First-principles data

Zr₃S₅Te [R3, rhombohedral]; PET-OMat-S+D3(BJ) (machine-learned potential); C44: 13.20 GPa; highest phonon frequency at q = 0 for the cell used in the calculation: 319.5 cm⁻¹; Poisson's ratio from the Hill-averaged bulk and shear moduli: 0.203
CaZrV₂O₈ [I4̄m2, tetragonal]; SevenNet-l3i5 (machine-learned potential); C44: 38.32 GPa; Poisson's ratio from the Hill-averaged bulk and shear moduli: 0.340; longitudinal wave velocity of the polycrystalline aggregate: 7.100 km s⁻¹; aggregate shear-wave velocity V_S: 3.496 km s⁻¹; elastic Debye temperature θ_D: 495.1 K
CaNi₂Ga [P6₃/mmc, hexagonal]; MACE-MPA-0 (machine-learned potential); C44: 22.39 GPa; Poisson's ratio from the Hill-averaged bulk and shear moduli: 0.280; longitudinal wave velocity of the polycrystalline aggregate: 4.634 km s⁻¹; aggregate shear-wave velocity V_S: 2.560 km s⁻¹; elastic Debye temperature θ_D: 322.1 K
Ba₂Ag₆In [P3̄m1, trigonal]; MACE-MPA-0 (machine-learned potential); C44: 20.36 GPa; Poisson's ratio from the Hill-averaged bulk and shear moduli: 0.349; longitudinal wave velocity of the polycrystalline aggregate: 2.707 km s⁻¹; aggregate shear-wave velocity V_S: 1.303 km s⁻¹; elastic Debye temperature θ_D: 147.3 K
Sr₂Pd [I4/mcm, tetragonal]; PET-MAD-S 1.6 (machine-learned potential); C44: 6.37 GPa; Poisson's ratio from the Hill-averaged bulk and shear moduli: 0.316; longitudinal wave velocity of the polycrystalline aggregate: 3.126 km s⁻¹; aggregate shear-wave velocity V_S: 1.622 km s⁻¹; elastic Debye temperature θ_D: 167.8 K
YPd₃Au₄ [I4/mmm, tetragonal]; MACE-MPA-0 (machine-learned potential); C44: 54.30 GPa; Poisson's ratio from the Hill-averaged bulk and shear moduli: 0.373; longitudinal wave velocity of the polycrystalline aggregate: 3.469 km s⁻¹; aggregate shear-wave velocity V_S: 1.560 km s⁻¹; elastic Debye temperature θ_D: 200.5 K
ZnInAsSe [R3m, rhombohedral]; PET-MAD-S 1.6+D3(BJ) (machine-learned potential); C44: 22.64 GPa; Poisson's ratio from the Hill-averaged bulk and shear moduli: 0.309; longitudinal wave velocity of the polycrystalline aggregate: 4.086 km s⁻¹; aggregate shear-wave velocity V_S: 2.148 km s⁻¹; elastic Debye temperature θ_D: 243.4 K
CaCu₂As₂ [P3̄m1, trigonal]; PET-OMAD-S (machine-learned potential) (remark: doubtful: the cell is unstable against strain in DFT); C44: 33.30 GPa; Poisson's ratio from the Hill-averaged bulk and shear moduli: 0.344; longitudinal wave velocity of the polycrystalline aggregate: 4.312 km s⁻¹; aggregate shear-wave velocity V_S: 2.102 km s⁻¹; elastic Debye temperature θ_D: 265.4 K
Cd4AlGa3As4S4 [R3m]; DFT (PBEsol); C44: 24.62 GPa; highest phonon frequency at q = 0 for the cell used in the calculation: 403.3 cm⁻¹; formation energy referenced to the R3m phases of CdGaAsS and CdAlAsS: 0.710 meV per atom; Poisson's ratio from the Hill-averaged bulk and shear moduli: 0.305; longitudinal wave velocity of the polycrystalline aggregate: 4.605 km s⁻¹; aggregate shear-wave velocity V_S: 2.437 km s⁻¹
AgCuIn₂Se₄ [I4̄2m, tetragonal]; DFT (PBEsol); C44: 25.76 GPa; Poisson's ratio from the Hill-averaged bulk and shear moduli: 0.360; longitudinal wave velocity of the polycrystalline aggregate: 3.783 km s⁻¹; aggregate shear-wave velocity V_S: 1.769 km s⁻¹; elastic Debye temperature θ_D: 201.2 K
ZrAuIn [P6₃/mmc, hexagonal]; SevenNet-0 (machine-learned potential); C44: 7.21 GPa; Poisson's ratio from the Hill-averaged bulk and shear moduli: 0.470; longitudinal wave velocity of the polycrystalline aggregate: 3.202 km s⁻¹; aggregate shear-wave velocity V_S: 0.760 km s⁻¹; elastic Debye temperature θ_D: 93.63 K
Si₂Ge [P4₃2₁2, tetragonal]; Tersoff (force field); C44: 27.03 GPa; Poisson's ratio from the Hill-averaged bulk and shear moduli: 0.207; Vickers hardness (empirical model): 4.011 GPa; longitudinal wave velocity of the polycrystalline aggregate: 4.407 km s⁻¹; aggregate shear-wave velocity V_S: 2.678 km s⁻¹; elastic Debye temperature θ_D: 328.7 K
MgYSc₄ [P4/mmm, tetragonal]; PET-OMat-S (machine-learned potential); C44: 34.96 GPa; Poisson's ratio from the Hill-averaged bulk and shear moduli: 0.307; longitudinal wave velocity of the polycrystalline aggregate: 4.789 km s⁻¹; aggregate shear-wave velocity V_S: 2.526 km s⁻¹; elastic Debye temperature θ_D: 285.2 K
Nb₂MoNi [P4/mmm, tetragonal]; MACE-MPA-0 (machine-learned potential); C44: 40.71 GPa; Poisson's ratio from the Hill-averaged bulk and shear moduli: 0.374; longitudinal wave velocity of the polycrystalline aggregate: 5.339 km s⁻¹; aggregate shear-wave velocity V_S: 2.394 km s⁻¹; elastic Debye temperature θ_D: 320.8 K
IrRhCoNi [R3m]; MACE-MPA-0 (machine-learned potential); C44: 104.5 GPa; Poisson's ratio from the Hill-averaged bulk and shear moduli: 0.292; longitudinal wave velocity of the polycrystalline aggregate: 5.685 km s⁻¹; aggregate shear-wave velocity V_S: 3.083 km s⁻¹; elastic Debye temperature θ_D: 436.4 K
KCrOsO6 [P312]; DFT (PBEsol) (remark: not the ground state; doubtful); C44: 13.37 GPa; Poisson's ratio from the Hill-averaged bulk and shear moduli: 0.317; longitudinal wave velocity of the polycrystalline aggregate: 4.260 km s⁻¹; aggregate shear-wave velocity V_S: 2.207 km s⁻¹; elastic Debye temperature θ_D: 301.4 K